DFT results

Formula, Case, Functional, Minimum O-Mo internuclear distance [angstrom], net Bader charge of the O solute atom [e], Normal expansion relative to the clean grain boundary [angstrom]
O at the Σ5 symmetric tilt GB in bcc Mo with boundary plane (310) and tilt axis [001], "interstitially segregated, 6.37 solute atoms per square nanometre", r²SCAN, 2.13, -1.26, 0.16